Computed values

At the r2SCAN+rVV10 level, the reaction CH3* + H* → CH4(g) (recombinative desorption) at two bonded surface atoms (Ga-CH3 and P-H) on otherwise clean GaAs(110) surface (1.35 nm² supercell) shows a zero-point correction to the activation barrier of -0.09 eV and a ΔE_ZPE of the reaction, with the products at infinite separation of 0.01 eV.
At the ωB97X-D3(BJ) level, the vapor-phase abstraction reaction of SiCl(CH3)3 with oxygen atoms producing SiCl(CH2)(CH3)2 and OH shows a r(O–H) for the bond formed in the second product of 0.98 Å, a Mayer bond order of the new O-H bond in the second product of 0.99 and an O Hirshfeld charge (product 2) of -0.17 e.
According to HISS, O vacancy with added N near the amorphous SiO2/amorphous InGaZnO4 interface (model 2) (1.3 Å into the a-InGaZnO4 from interface 2) (remark: one site in one model; a metastable level in HSE06; the defect moves or rebonds away from this site; includes a wider rearrangement of the stack; the same calculation in HSE06 missed its lab check) has a (+4/+3) charge transition level above the VBM of amorphous InGaZnO4 of 2.42 eV.
According to HSE06 ΔSCF on r2SCAN+rVV10 geometries, an N atom (bonded to 2 C and Hf, and to Si of the surface) of intact adsorbed HfCp(NMe2)3 on am-SiO2 with a surface F concentration of 4.1 at./nm² (surface coverage 0.69 nm⁻²) (remark: not checked against measurements; one small patch, and a learned potential made the glass; the surface is metastable, as it has a lower form) has a core-level N 1s binding-energy shift relative to N bonded to 2 C and Hf in gaseous HfCp(NMe2)3, a mean over 3 such atoms of 2.21 eV.